Computed values

Calculations on a neutral Ir vacancy in Ir4Ni5 (I4/mmm) (27-atom cell) with DFT (LDA) yield an electronic density of states near the Fermi level (within about 0.4 eV) of 1.574 states/eV per atom.
With HSEsol, we obtain for Pb substituting for Ga (next to 1 P and 3 Sb) in InGa4P2Sb3 (Cm) (1 in 12) an electronic density of states near the Fermi level (within about 0.4 eV) of 0.104 states/eV per atom.
Calculations on BaAgHgGa3 (P63/mmc) with hybrid DFT (HSE06) yield an electronic density of states near the Fermi level (within about 0.4 eV) of 0.311 states/eV per atom, a G_VRH of 25.94 GPa, an aggregate Young's modulus Y (VRH) of 66.43 GPa, a highest phonon frequency at q = 0 for the cell used in the calculation of 187.1 cm-1, a Hill-averaged Poisson ratio of 0.280 and a longitudinal wave velocity of the polycrystalline aggregate of 3.278 km s⁻¹.
Calculations on a neutral Nb vacancy (next to 8 Nb) in Nb5W (Cmmm) (24-atom cell) with hybrid DFT (HSE06) yield an electronic density of states near the Fermi level (within about 0.4 eV) of 0.985 states/eV per atom.
Calculations on As2 La1 Mg2 (P-3m1) with MS2 yield an electronic density of states near the Fermi level (within about 0.4 eV) of 0.346 states/eV per atom.
With TM, we obtain for Ga2 La1 Ni4 Y1 (P-6m2) an electronic density of states near the Fermi level (within about 0.4 eV) of 0.673 states/eV per atom.
With hybrid DFT (HSE06), we obtain for Pt substituting for Cu in Sc4ZrCu (P4/mmm) (1 in 4) an electronic density of states near the Fermi level (within about 0.4 eV) of 0.838 states/eV per atom.
With DFT (r2SCAN), we obtain for La1 Se8 Zr4 (R-3m) an electronic density of states near the Fermi level (within about 0.4 eV) of 0.421 states/eV per atom.
With hybrid DFT (HSE06), we obtain for Ti_Si in Hf5 Si3 (P6_3/mcm) (1 out of 12) an electronic density of states near the Fermi level (within about 0.4 eV) of 0.424 states/eV per atom.
Calculations on Ga_Al (site 2 of 5) in Al9 Nb1 Ti2 (C2/m) (1 out of 27) with rev-vdW-DF2 yield an electronic density of states near the Fermi level (within about 0.4 eV) of 0.357 states/eV per atom.
With r2SCAN+rVV10, we obtain for Ni_Pt in Co1 Pt3 (Pm-3m) (1 out of 24) an electronic density of states near the Fermi level (within about 0.4 eV) of 0.775 states/eV per atom, a near-E_F spin polarization of -23.16 % and a maximum local spin moment of 2.263 μ_B.
With DFT (r2SCAN), we obtain for a neutral Ir vacancy in Zr3IrN (Cmcm) (30-atom cell) an electronic density of states near the Fermi level (within about 0.4 eV) of 0.611 states/eV per atom.
Calculations on a neutral vanadium-on-platinum antisite (site 1 of 4) in Fe2 Pt9 V1 (P4/mmm) (48-atom host supercell) with DFT (r2SCAN) yield an electronic density of states near the Fermi level (within about 0.4 eV) of 0.768 states/eV per atom, a near-E_F spin polarization of -6.99 % and a maximum local spin moment of 3.624 μ_B.
Calculations on neutral v_Sb in Sb2 Ti6 V1 (P-62m) (27-atom host supercell) with mBEEF yield an electronic density of states near the Fermi level (within about 0.4 eV) of 1.093 states/eV per atom.
Calculations on Cr1 Ge2 Mo5 (P-4m2) with DFT (r2SCAN) yield an electronic density of states near the Fermi level (within about 0.4 eV) of 0.545 states/eV per atom and a ΔH_mix relative to Cr3Ge (Pm-3n) and Mo3Ge (Pm-3n) of 33.1 meV per atom.
Calculations on Hf_Sc in Ir2 La1 Sc1 Ti1 (I-4m2) (1 out of 5) with hybrid DFT (HSE06) (remark: doubtful: the average over energy may be far from the value at the Fermi level itself, and can even change the other way) yield an electronic density of states near the Fermi level (within about 0.4 eV) of 0.761 states/eV per atom.
Calculations on neutral V_Pt (site 4 of 4) in Au1 Cu2 Pt9 (P4/mmm) (48-atom host supercell) with r2SCAN+SOC yield an electronic density of states near the Fermi level (within about 0.4 eV) of 0.876 states/eV per atom.
Calculations on Li_Au in Au1 Be12 (I4/mmm) (1 out of 4) with r2SCAN+SOC yield an electronic density of states near the Fermi level (within about 0.4 eV) of 0.229 states/eV per atom.
Calculations on C1 Si5 (P2/m) with HISS yield an electronic density of states near the Fermi level (within about 0.4 eV) of 0.027 states/eV per atom.
With DFT-PBEsol, we obtain for W_Al in Al1 Fe1 (Pm-3m) (1 out of 16) an electronic density of states near the Fermi level (within about 0.4 eV) of 1.066 states/eV per atom, a near-E_F spin polarization of -48.10 % and a maximum local spin moment of 0.838 μ_B.
With mBEEF, we obtain for Al_Mg in Mg1 Rh1 Y1 (Pnma) (1 out of 8) an electronic density of states near the Fermi level (within about 0.4 eV) of 0.506 states/eV per atom.
With DFT-PBEsol, we obtain for neutral V_K (site 2 of 2) in K3 O9 Pb1 Ta2 (P-3m1) (30-atom host supercell) an electronic density of states near the Fermi level (within about 0.4 eV) of 0.545 states/eV per atom.
With r2SCAN+rVV10, we obtain for Mn_W in Ir6 Nb1 W1 (P-6m2) (1 out of 6) an electronic density of states near the Fermi level (within about 0.4 eV) of 0.442 states/eV per atom, a near-E_F spin polarization of 10.96 %, a net magnetic moment of the simulation cell (spin only) of 4.242 μ_B and a maximum local spin moment of 3.945 μ_B.
Calculations on Ag substituting for Pt in Pt2In3 (P-3m1) (5.56% Ag) with hybrid DFT (HSE06) yield an electronic density of states near the Fermi level (within about 0.4 eV) of 0.197 states/eV per atom.
Calculations on Zn substituting for Ag in Ag2V3S6Te (P-62m) (1 in 6) with DFT (r2SCAN) yield an electronic density of states near the Fermi level (within about 0.4 eV) of 0.357 states/eV per atom.
With optPBE-vdW, we obtain for neutral Zr_Mg (site 1 of 2) in Mg4 N8 Nb3 Zr1 (R-3m) (32-atom host supercell) an electronic density of states near the Fermi level (within about 0.4 eV) of 0.339 states/eV per atom.
Calculations on Fe_Ru in Ru1 V2 (I4/mmm) (1 out of 9) with DFT-PBEsol yield an electronic density of states near the Fermi level (within about 0.4 eV) of 0.848 states/eV per atom.
Calculations on Mo_Pt in Ag3 Pt1 (Pm-3m) (25% Mo doping) with r2SCAN+SOC yield an electronic density of states near the Fermi level (within about 0.4 eV) of 0.379 states/eV per atom, a net magnetic moment of the simulation cell (spin only) of 4.191 μ_B, a maximum local spin moment of 3.134 μ_B and a maximum absolute m_orb over all atomic sites of 0.047 μ_B.
With DFT (LDA), we obtain for Sb3 Se8 V1 (R-3m) an electronic density of states near the Fermi level (within about 0.4 eV) of 0.419 states/eV per atom, a near-E_F spin polarization of 13.47 % and a maximum local spin moment of 0.964 μ_B.
With r2SCAN+SOC, we obtain for Fe_Ti in C54-TiSi2 (1 out of 12) an electronic density of states near the Fermi level (within about 0.4 eV) of 0.339 states/eV per atom.
Calculations on Ta_Mo in Mo1 N4 Ti1 V2 (P3m1) (1 out of 4) with DFT-PBEsol yield an electronic density of states near the Fermi level (within about 0.4 eV) of 0.430 states/eV per atom.
Calculations on Hf3 Mn1 Sc3 Se2 (P-62m) with HSEsol yield an electronic density of states near the Fermi level (within about 0.4 eV) of 0.740 states/eV per atom.